compound, case, method, d(Cu–H) [Å], shortest Cu–Cu bond length [Å], upper end of the Cu–Cu bond-length range [Å], r(Cu_surf–Si_ads) [Å]
bare (111)-oriented copper surface, "surface Cu atom (bonded to H and 9 Cu, and to Si of the adsorbate; level with the adsorbate-free surface's top heavy atom; one of 2 alike) beside intact adsorbed SiH3(NMe2), surface coverage 1.14 nm⁻²", r2SCAN+rVV10, 1.63, 2.50, 2.62, 2.32